Calculated properties

- cubic perovskite PbVO<sub>3</sub>: optB88-vdW net magnetic moment μ 0.1 μ_B/atom